Simulation summary

a mean-field microkinetic model on rev-vdW-DF2 (worse than guessing on published processes) run on thermal atomic layer deposition of Rh on Rh(111) using [RhCl(PF3)2]2 and (CH3)3CNH2, doses: 10 Pa for 2 s then 100 Pa for 10 s, with 5 s purges (remark: this model missed its lab check; no growth of Rh; that may be false, as this functional puts deposition too far uphill) finished: net Rh growth per cycle at 300 °C = 0.020 atoms/nm²